Compound & Space group & Functional & Electron effective mass [m0] \\
\hline
PbSi₄C₅ & I-4m2, #119 & mBEEF & 0.32 \\
LiTaN₂ & I-42d, #122 & SOGGA11 & 0.49 \\